wurtzite GaN [P63mc], Fe on Ga's site next to In on Ga's site, charge +1, spin 2, about Cs symmetry, nucleus: Ga with 4 N at 1.93 to 1.99 Å, 3.24 Å from the atom with the most spin, mean of 2 alike
functional: PBEsol on HSE06 geometries
remark: the isotropic part lacks core polarization
⁶⁹Ga isotropic hyperfine coupling: 11.3 MHz
⁶⁹Ga anisotropic hyperfine parameter b (A∥ = a + 2b): 1.31 MHz